compound, space group, case, theory, remark, result
I4/mmm WSi2(001)/P2_13 CoSi(100) stack, -, -, r2SCAN+rVV10, -, work of separation per unit area 4.18 J m⁻²; shortest nearest-neighbor distance across the interface 2.15 angstrom; contact potential difference Φ(WSi2) − Φ(CoSi) 0.143 eV
LiPd4Zn8, I4/mmm, (110) surface, r²SCAN, -, surface energy 1.22 J m⁻²
GeS/MoSi2N4 bilayer, -, -, r2SCAN+rVV10 with HSE06 band edges, this method failed a lab check: barrier for holes, valence band offset (MoSi2N4 relative to GeS) -0.489 eV
I4_1/a SrMoO4(001) with a P4/nmm SnO(001) overlayer, -, -, r2SCAN+rVV10 with HSE06 band edges, -, valence band offset (SnO relative to SrMoO4) 3.77 eV; conduction band offset (SnO relative to SrMoO4) -1.17 eV
"P-4m2 AlInAs2(100) [zincblende (110)]/P6_3/mmc YCuO2(11-22) stack, fit 2", -, -, r2SCAN+rVV10, -, work of separation per unit area 1.41 J m⁻²; shortest nearest-neighbor distance across the interface 1.75 angstrom; interface dipole Δ 0.707 eV
I4/mcm AgAuF4(100)/Fm-3m MgSe(100) stack, -, -, r2SCAN+rVV10, -, work of separation per unit area 1.23 J m⁻²; shortest nearest-neighbor distance across the interface 1.88 angstrom; interface dipole Δ 1.50 eV
"I4/mmm La2O2Te(102) with a P-3m1 MgI2(01-11) overlayer, fit 2", -, -, r2SCAN+rVV10 with HSE06 band edges, -, valence band offset (MgI2 relative to La2O2Te) -3.08 eV; conduction band offset (MgI2 relative to La2O2Te) -1.56 eV
P6_3/mmc Mg(0001)/P6_3/mmc C(0001) stack, -, -, r2SCAN+rVV10, -, work of separation per unit area 0.280 J m⁻²; shortest nearest-neighbor distance across the interface 3.78 angstrom; contact potential difference Φ(Mg) − Φ(C) -0.431 eV
Pbcn FeAl3Si2(001)/Fm-3m TiC(100) stack, -, -, r2SCAN+rVV10, -, work of separation per unit area 3.05 J m⁻²; shortest nearest-neighbor distance across the interface 1.90 angstrom; contact potential difference Φ(FeAl3Si2) − Φ(TiC) 0.0708 eV
P-3m1 PtSe2(0001) on Pnma NiSi(011), -, -, r2SCAN+rVV10, -, work of separation per unit area 1.03 J m⁻²; shortest nearest-neighbor distance across the interface 2.35 angstrom; contact potential difference Φ(PtSe2) − Φ(NiSi) 0.220 eV
P6_3/mmc Ti2AlC(0001)/I-42d CuGaTe2(103) stack, -, -, r2SCAN+rVV10, -, shortest nearest-neighbor distance across the interface 2.56 angstrom; interface dipole Δ 0.136 eV
Cmc2_1 Bi2GeO5(100) with an I-4 Cu2ZnSnS4(100) overlayer, -, -, r2SCAN+rVV10 with HSE06 band edges, -, valence band offset (Cu2ZnSnS4 relative to Bi2GeO5) 2.35 eV; conduction band offset (Cu2ZnSnS4 relative to Bi2GeO5) 0.144 eV